Calculated properties

[r2SCAN+rVV10] CrMoCo8 intermetallic (space group P4/m) (remark: doubtful): density of states within about 0.2 eV of the Fermi level = 0.833 states/eV per atom, spin polarisation near the Fermi level = -64.99 %, largest spin moment on one atom = 2.520 μB